a-InGaZnO4 cooled at a rate of 3 × 10¹² K/s, O atom (neighbours Zn at 1.91 Å (which has 4 O), Zn at 1.97 Å (4 O), In at 2.08 Å (5 O), In at 2.56 Å (6 O)), defect-free, quenched sample 2, 1 eV broadening, energy scale calibrated to ZnO's measured peak | r²SCAN with a full core hole (remark: not checked against measurements; a learned potential made the glass) | oxygen K-edge photoabsorption cross section at peak 1 of 3: 0.84 Mb | σ_peak (O K-edge, 2nd of 3 peaks): 0.63 Mb | σ_abs at the 3rd of 3 O K-edge peaks: 0.68 Mb